The recoil ejection of Br from the surface of clean Cu(111) surface after addition of 6.1 Br/nm² (kick along the outward normal to the Br atom, which has 3 Br-Cu bonds to the surface and is outermost, 0.66 nm² cell at 0 K, one trajectory after a recoil of 3.639 eV) was studied in r2SCAN molecular dynamics, where its E_⊥(Br) at t = 17.52 fs equals 3.09 eV, its E_⊥(Br) at t = 38.69 fs equals 2.19 eV, its E_⊥(Br) at t = 64.34 fs equals 1.43 eV, its E_⊥(Br) at t = 90.43 fs equals 0.99 eV and its E_⊥(Br) at t = 126.15 fs equals 0.70 eV.